DFT results

| compound | space group | system | functional | result | expt. |
|---|---|---|---|---|---|
| ordered GeS0.5Se1.5 | P-3m1, trigonal | - | r2SCAN+rVV10 | theoretical density 5.154 g/cm³; mean nearest-neighbour distance 2.502 Å; cell length a 7.101 Å; c 6.112 Å; average nearest-neighbor distance at the 6-coordinate Ge site 2.519 Å | - |
| AgSeO4 | P-1, triclinic | - | r2SCAN | theoretical density 4.516 g/cm³; mean nearest-neighbour distance 1.732 Å; cell length a 4.919 Å; b lattice parameter 4.930 Å; c 8.250 Å; average nearest-neighbor distance at the 4-coordinate Se site 1.656 Å | - |
| Ti5Co | Cmmm, orthorhombic | - | r2SCAN | theoretical density 5.279 g/cm³; mean nearest-neighbour distance 2.609 Å; cell length a 4.456 Å; b lattice parameter 13.71 Å; c 3.071 Å; average nearest-neighbor distance at the 8-coordinate Co site 2.593 Å | - |
| CdGe2Br6 | C2/m, monoclinic | - | r2SCAN+rVV10 | theoretical density 4.676 g/cm³; mean nearest-neighbour distance 2.797 Å; cell length a 17.11 Å; b lattice parameter 3.987 Å; c 7.833 Å; β (conventional cell) 101.6 degrees | - |
| Mo3TiC4 | Cmmm, orthorhombic | - | PBEsol | theoretical density 7.929 g/cm³; mean nearest-neighbour distance 2.150 Å; cell length a 6.108 Å; b lattice parameter 8.626 Å; c 3.051 Å; average nearest-neighbor distance at the 6-coordinate Mo site 2.163 Å | - |
| Ca4TeSI2 | P2/m, monoclinic | - | r2SCAN | theoretical density 3.953 g/cm³; mean nearest-neighbour distance 2.961 Å; cell length a 7.581 Å; b lattice parameter 4.328 Å; c 7.755 Å; β (conventional cell) 108.7 degrees | - |
| Pd2In3 | P-3m1 | -2.4% biaxial strain in the (0001) plane | r2SCAN | theoretical density 9.536 g/cm³; mean nearest-neighbour distance 2.738 Å; distance from In to its farthest first-shell neighbor 3.268 Å | - |
| Hf5Zn | P-62m | - | PBEsol | theoretical density 13.06 g/cm³; mean nearest-neighbour distance 3.009 Å; cell length a 5.325 Å; c 4.960 Å; average nearest-neighbor distance at the 12-coordinate Hf site 3.066 Å | - |
| ZrTeH2 | R3m, rhombohedral | - | HSE06 | theoretical density 6.569 g/cm³; mean nearest-neighbour distance 2.253 Å; cell length a 3.591 Å; c 15.00 Å; average nearest-neighbor distance at the 14-coordinate Te site 3.080 Å | - |
| AgTaO3 | Pm-3m | - | r2SCAN | theoretical density 9.022 g/cm³; mean nearest-neighbour distance 2.143 Å; cell length a 3.958 Å; average nearest-neighbor distance at the 12-coordinate Ag site 2.799 Å | AgTaO3 (perovskite type): density 9.244 g/cm³ (X-ray cell volume) |
| ZrTiPd | P4/nmm | - | r2SCAN | theoretical density 7.561 g/cm³; mean nearest-neighbour distance 2.786 Å; cell length a 3.191 Å; c 10.59 Å; average nearest-neighbor distance at the 13-coordinate Pd site 2.963 Å | - |
| Al3Ga3P4As2 | P3m1 | - | r2SCAN | theoretical density 3.687 g/cm³; mean nearest-neighbour distance 2.381 Å; cell length a 3.911 Å; c 19.17 Å; average nearest-neighbor distance at the 4-coordinate Ga site 2.396 Å | - |